We ran DFT-r2SCAN on Ta7B4C4 in No. 71 and found that its bulk modulus K is 321 GPa.
We ran DFT-r2SCAN on ScTa2NbC4 in No. 10 and found that its ε″ (interband, 3 eV) is 13 and its ε″ (interband, 5 eV) is 13.
When Ba3CeNi2O8 in P-3m1 is calculated with r²SCAN+U shifted to the HSE06 gap, the index of refraction at 589 nm for light polarized perpendicular to the c-axis is 2.10 and the refractive index along the c axis at 589 nm is 2.35.
We ran r²SCAN+U on Ni2MnTi3(PO4)6 in No. 146 and found that its stiffness coefficient c15 is -1.1 GPa.
We ran DFT-r2SCAN on Sc2AgGa3 in No. 156 and found that its real relative permittivity (n² − k²) at 633 nm is 6.8 and its Im(ε) at 633 nm is 25.
We ran DFT-r2SCAN on Co2ZnSi in No. 225 and found that its plasma frequency is 4.80 eV, its root mean square (RMS) electron velocity on the Fermi surface is 5.67 ×10⁵ m/s and its product of resistivity and mean free path is 13.0 ×10⁻¹⁶ Ω m².
When K2HfTeSe2 in No. 63 is calculated with r²SCAN + SOC, the VB spin splitting is 0.00 meV, the valence-band spin-splitting coefficient α is 0.00 eV Å, the conduction band spin-splitting energy is 0.00 meV and the SOC-induced spin-splitting parameter α (conduction band) is 0.00 eV Å.
We ran DFT-r2SCAN on Li2Ba3Si2 in Pbcm and found that its electric field gradient Vzz at Li is 0.33 ×10²¹ V/m², its Li quadrupolar asymmetry parameter ηQ is 0.04, its absolute value of the nuclear quadrupole coupling constant of lithium is 0.318 MHz and its highest zero-field quadrupole resonance frequency of the Li nuclei is 0.159 MHz.
We ran r²SCAN shifted to the HSE06 gap on HgP2 in No. 96 and found that its index of refraction at 589 nm for light polarized perpendicular to the c-axis is 4.22 and its refractive index along the c axis at 589 nm is 4.30.
We ran r²SCAN+rVV10 on RbKMoSe4 in No. 11 and found that its electron effective mass along the b axis is 0.77 mₑ, its me* (6° from c*) is 4.3 mₑ and its electron effective mass at 6° from the a axis is 6.1 mₑ.
We ran DFT-r2SCAN on Y2IrPt3Si4 in P-4m2 and found that its (ρλ)_max (worst transport axis) is 21.0 ×10⁻¹⁶ Ω m².
We ran r²SCAN+U+rVV10 on (NH4)2Cu3(PO3F)4 in P21/c and found that its N 2p orbital occupancy per atom is 4.2, its occupied N 2p band centre relative to the VBM is -6.87 eV, its H 1s orbital occupancy per atom is 0.5, its occupied H 1s band centre relative to the VBM is -7.13 eV, its Cu 3d orbital occupancy per atom is 9.2 and its occupied Cu 3d band centre relative to the VBM is -3.15 eV.